Calculated properties

transition-state theory on RPBE//r2SCAN+rVV10 run on Si(111) capped by a monolayer of H, one on each topmost Si, etch step (*Si)SiBr3 → *SiBr + SiBr2(g) (SiBr2 leaving), 1.15 nm² slab cell (remark: r2SCAN+rVV10 missed its lab check on barriers) finished: log10 of the rate constant for crossing the barrier (in s⁻¹) at 25 °C = -11.9, log10 of the rate constant for crossing the barrier (in s⁻¹) at 250 °C = -1.2, log10 of the rate constant for crossing the barrier (in s⁻¹) at 600 °C = 4.5